Calculated properties

Calculations on Ruddlesden-Popper-type Sr5Ti4O13 in which Sr is partly replaced by La and Na (1 and 1, respectively, per 2 formula units) (most stable ordering found, fully relaxed to zero stress, space group P1, a ≤ b in the undistorted Ruddlesden-Popper cell) with PBEsol on r2SCAN+rVV10 geometries (remark: not checked against measurements) yield a mean Born effective charge of Na along a of 1.11 e, a mean Born effective charge of Na along b of 1.11 e, a mean Born effective charge of Na along c of 1.42 e, a mean Born effective charge of Ti along a of 6.88 e, a mean Born effective charge of Ti along b of 6.88 e and a mean Born effective charge of Ti along c of 5.70 e.